MgNi2O4 (Imma), species: CO2 H2O
functional: r2SCAN+U
energy liberated on incorporation of CO₂: 1.12 eV per molecule
first-step gravimetric CO₂ capacity: 21.4 %
energy liberated on incorporation of H₂O: 0.81 eV per molecule
first-step gravimetric H₂O capacity: 8.8 %